Computed values

Fe2PtGa [P4/mmm] / r2SCAN meta-GGA / Bader volume averaged over Fe sites 11.2 Å^3 / Bader volume averaged over Pt sites 19.4 Å^3 / Bader volume averaged over Ga sites 11.9 Å^3
IrTeSe [P3m1] / r2SCAN+rVV10 / Bader volume averaged over Ir sites 18.9 Å^3 / Bader volume averaged over Te sites 25.1 Å^3 / Bader volume averaged over Se sites 22.0 Å^3
Ti6MoIn5 [C2/m] / r2SCAN meta-GGA / Bader volume averaged over Ti sites 13.1 Å^3 / Bader volume averaged over Mo sites 23.7 Å^3 / Bader volume averaged over In sites 24.1 Å^3
La6MgRu2 [C2/m] / r2SCAN meta-GGA / Bader volume averaged over La sites 29.2 Å^3 / Bader volume averaged over Mg sites 37.8 Å^3 / Bader volume averaged over Ru sites 26.7 Å^3
Y3ZrAl8 [P3m1] / r2SCAN meta-GGA / Bader volume averaged over Y sites 16.7 Å^3 / Bader volume averaged over Zr sites 18.9 Å^3 / Bader volume averaged over Al sites 20.7 Å^3
NbV2Mo [P4/mmm] / r2SCAN meta-GGA / Bader volume averaged over Nb sites 17.7 Å^3 / Bader volume averaged over V sites 12.0 Å^3 / Bader volume averaged over Mo sites 18.4 Å^3
BaCuN [C2/c] / r2SCAN meta-GGA / Bader volume averaged over Ba sites 27.3 Å^3 / Bader volume averaged over Cu sites 18.7 Å^3 / Bader volume averaged over N sites 15.9 Å^3
ScZrN [P-6m2] / r2SCAN meta-GGA / Bader volume averaged over Sc sites 11.5 Å^3 / Bader volume averaged over Zr sites 23.1 Å^3 / Bader volume averaged over N sites 13.2 Å^3
IrPtSn2 [P-3m1] / r2SCAN meta-GGA / Bader volume averaged over Ir sites 21.7 Å^3 / Bader volume averaged over Pt sites 22.3 Å^3 / Bader volume averaged over Sn sites 17.7 Å^3
IrAsSe [P213] / r2SCAN meta-GGA / Bader volume averaged over Ir sites 18.0 Å^3 / Bader volume averaged over As sites 16.4 Å^3 / Bader volume averaged over Se sites 18.8 Å^3
Hf3Pd12Al [P4/mmm] / r2SCAN meta-GGA / Bader volume averaged over Hf sites 12.3 Å^3 / Bader volume averaged over Pd sites 16.9 Å^3 / Bader volume averaged over Al sites 8.2 Å^3
CuCdF4 [I4/mcm] / r2SCAN+U / Bader volume averaged over Cu sites 9.9 Å^3 / Bader volume averaged over Cd sites 13.2 Å^3 / Bader volume averaged over F sites 12.5 Å^3
La2NiSi3 [P6/mmm] / r2SCAN meta-GGA / Bader volume averaged over La sites 22.2 Å^3 / Bader volume averaged over Ni sites 18.0 Å^3 / Bader volume averaged over Si sites 21.3 Å^3
Ta2Ru3Si2 [R3m] / r2SCAN meta-GGA / Bader volume averaged over Ta sites 13.3 Å^3 / Bader volume averaged over Ru sites 17.3 Å^3 / Bader volume averaged over Si sites 14.4 Å^3
BS [R3m] / r2SCAN+rVV10 / Bader volume averaged over B sites 5.2 Å^3 / Bader volume averaged over S sites 22.3 Å^3
Sr2Mg5Zn3 [Cmc2_1] / r2SCAN meta-GGA / Bader volume averaged over Sr sites 21.4 Å^3 / Bader volume averaged over Mg sites 13.9 Å^3 / Bader volume averaged over Zn sites 45.1 Å^3
YHI2 [R3m] / r2SCAN+rVV10 / Bader volume averaged over Y sites 14.7 Å^3 / Bader volume averaged over H sites 8.5 Å^3 / Bader volume averaged over I sites 41.5 Å^3
GdCuO2 [R-3m] / r2SCAN meta-GGA / Bader volume averaged over Gd sites 15.0 Å^3 / Bader volume averaged over Cu sites 20.0 Å^3 / Bader volume averaged over O sites 14.5 Å^3
TlCrSnBr6 [P312] / r2SCAN+U+rVV10 / Bader volume averaged over Tl sites 32.8 Å^3 / Bader volume averaged over Cr sites 10.3 Å^3 / Bader volume averaged over Sn sites 23.9 Å^3 / Bader volume averaged over Br sites 37.7 Å^3
Ba2GeS4 [P2_1/m] / r2SCAN+rVV10 / Bader volume averaged over Ba sites 26.7 Å^3 / Bader volume averaged over Ge sites 12.2 Å^3 / Bader volume averaged over S sites 31.3 Å^3
Ti3Rh4Au [R-3m] / r2SCAN meta-GGA / Bader volume averaged over Ti sites 9.2 Å^3 / Bader volume averaged over Rh sites 18.1 Å^3 / Bader volume averaged over Au sites 18.9 Å^3
Sc5RuAu4 [P4/mmm] / r2SCAN meta-GGA / Bader volume averaged over Sc sites 10.8 Å^3 / Bader volume averaged over Ru sites 24.6 Å^3 / Bader volume averaged over Au sites 27.2 Å^3
Ag6ZnGa [P-1] / r2SCAN meta-GGA / Bader volume averaged over Ag sites 18.3 Å^3 / Bader volume averaged over Zn sites 14.9 Å^3 / Bader volume averaged over Ga sites 16.4 Å^3
AlAmTaO5 [C2/c] / r2SCAN meta-GGA / Bader volume averaged over Al sites 3.6 Å^3 / Bader volume averaged over Am sites 20.6 Å^3 / Bader volume averaged over Ta sites 9.1 Å^3 / Bader volume averaged over O sites 14.7 Å^3
GaAl2Te3 [C2/m] / r2SCAN+rVV10 / Bader volume averaged over Ga sites 22.7 Å^3 / Bader volume averaged over Al sites 10.4 Å^3 / Bader volume averaged over Te sites 46.8 Å^3
KCeCu2P2 [P-3m1] / r2SCAN meta-GGA / Bader volume averaged over K sites 21.2 Å^3 / Bader volume averaged over Ce sites 19.4 Å^3 / Bader volume averaged over Cu sites 16.8 Å^3 / Bader volume averaged over P sites 26.0 Å^3
LaZnGa4 [P6/mmm] / r2SCAN meta-GGA / Bader volume averaged over La sites 23.2 Å^3 / Bader volume averaged over Zn sites 15.8 Å^3 / Bader volume averaged over Ga sites 19.7 Å^3
Ce4AmN5 [I4/mmm] / r2SCAN meta-GGA / Bader volume averaged over Ce sites 18.0 Å^3 / Bader volume averaged over Am sites 18.7 Å^3 / Bader volume averaged over N sites 14.4 Å^3
Ca2Au2Zn3 [C2/m] / r2SCAN meta-GGA / Bader volume averaged over Ca sites 14.0 Å^3 / Bader volume averaged over Au sites 28.7 Å^3 / Bader volume averaged over Zn sites 18.6 Å^3
Cu3AsSe2S2 [C2] / r2SCAN meta-GGA / Bader volume averaged over Cu sites 14.1 Å^3 / Bader volume averaged over As sites 17.8 Å^3 / Bader volume averaged over Se sites 26.1 Å^3 / Bader volume averaged over S sites 22.6 Å^3
SiNCl [Pca2_1] / r2SCAN+rVV10 / Bader volume averaged over Si sites 3.4 Å^3 / Bader volume averaged over N sites 16.8 Å^3 / Bader volume averaged over Cl sites 31.9 Å^3
TiCuGaSi [P4/nmm] / r2SCAN meta-GGA / Bader volume averaged over Ti sites 10.4 Å^3 / Bader volume averaged over Cu sites 12.3 Å^3 / Bader volume averaged over Ga sites 16.7 Å^3 / Bader volume averaged over Si sites 17.2 Å^3